Computed values

The (10-10) surface of Ta3WN4 [P-6m2] was studied in DFT (PBEsol), where its surface energy equals 2.15 J/m².